tetragonal Al4CuPd3La2 (#115), point defect Li_{Cu}, 1 in 4 by BEEF-vdW (remark: doubtful: it includes the strain energy of another functional's geometry) -> substitution energy 0.33 eV
hexagonal YCaS2 (#194), point defect Zr_{Ca}, 1 in 8 by optB86b-vdW (remark: doubtful: it includes the strain energy of another functional's geometry) -> substitution energy 1.72 eV
rhombohedral NiO (#166), point defect Mn_{Ni}, 1 in 14 by HSE (remark: doubtful: it includes the strain energy of another functional's geometry) -> substitution energy -0.67 eV
cubic TlLi3 (#225), point defect Ge_{Tl}, 1 in 8 by GGA-PBEsol -> substitution energy -0.33 eV
NbVP (P31m), Mo substituting for V, 1 in 9 by HSE -> substitution energy 0.56 eV
B2 RuSi, point defect Fe_{Si}, 1 in 16 by GGA-PBEsol (remark: doubtful) -> substitution energy 1.43 eV
rhombohedral ordered Ga0.375Al0.625P0.25As0.75 (#160), point defect Be_{Al} (site 4 of 5), 1 in 15 by SOGGA (remark: doubtful: it includes the strain energy of another functional's geometry) -> substitution energy 1.01 eV
tetragonal AgPd2Mg (#123), point defect Li_{Pd}, 1 in 16 by SevenNet-0 (machine-learned potential) -> substitution energy -0.06 eV
tetragonal SnGe2As4 (#111), point defect Pb_{Sn}, 1 in 4 by GGA-PBEsol -> substitution energy 0.62 eV
orthorhombic In3Au5 (#63), point defect Sn_{In} (7-fold site), 1 in 12 by vdW-DF-C09 (remark: doubtful: it includes the strain energy of another functional's geometry) -> substitution energy 0.16 eV
monoclinic Mo3NbS3Se5 (#8), point defect Bi_{Se} (site 3 of 5), 1 in 10 by rev-vdW-DF2 (remark: doubtful: it includes the strain energy of another functional's geometry) -> substitution energy 2.18 eV
Nb2AlSb3 (P-4m2), Bi substituting for Sb (8-fold site), 1 in 24 by HSE -> substitution energy 1.16 eV